We ran r2SCAN meta-GGA on Ca3PdZn [P21/m] and found that its unscreened Drude plasma energy is 3.35 eV, its minimum Drude plasma frequency over polarization directions is 2.71 eV, its lowest bulk plasmon energy is 10.02 eV, its negative of the ratio of the real to the imaginary part of the permittivity at 633 nm is 1.1, its αs (opaque sample) is 32 % and its fraction of daylight transmitted by a 10-nm-thick film is 49 %.